AgZn5 [Cmmm] by LDA → E_form 0.0 eV per atom
intermetallic AgCu [P4/mmm] by SevenNet-l3i5 (machine-learned potential) → E_form 0.1 eV per atom
intermetallic TiNb2Mo3 [Cmmm], (010) biaxial strain, ε = -0.75% by PBEsol+DMFT → maximum PM-phase persistent d-shell moment 0.139 μB, instantaneous d-shell moment (maximum over sites) 1.768 μB, m*/m_band 1.125
strontium zirconium lead oxide (Sr2ZrPbO6) [C2/m] by HSE06 → calculated VBM–CBM gap 3.8 eV
TiNi5As [P4/mmm] by PET-OMat-S (machine-learned potential) → elastic tensor component C44 90.21 GPa, Poisson's ratio (Voigt–Reuss–Hill average) 0.321, longitudinal sound velocity vl (polycrystalline) 5.775 km/s, polycrystalline shear wave velocity 2.964 km/s, Debye temperature from elastic wave velocities 426.3 K
La2Ir3CuAl4 [P-4m2] by HSE06 → bulk modulus B0 124 GPa
scandium platinum antimonide (ScPt5Sb) [P4/mmm], at 4.5 GPa by r²SCAN+D3(BJ) → average volume per atom 17 Å³ per atom
Ta5S8 [C2/m], +1.6% biaxial strain in the (100) plane by LDA → average DOS within approximately ±0.4 eV of the Fermi level 0.395 states/eV per atom
NiAs-type BeTe [P63/mmc] by RPA@r²SCAN → E_form 0.0 eV per atom
barium rhodium phosphide (Ba4RhP) [C2/m], (001) biaxial strain, ε = +1.6% by HSE06 → average DOS within approximately ±0.2 eV of the Fermi level 0.518 states/eV per atom
copper cadmium tin telluride (Cu2CdSnTe4) [Aem2] by r²SCAN+SOC → average DOS within approximately ±0.4 eV of the Fermi level 0.294 states/eV per atom
HfSnPtTe6 [P3m1], at 3 GPa by r²SCAN+D3(BJ) → volume change -6.953 %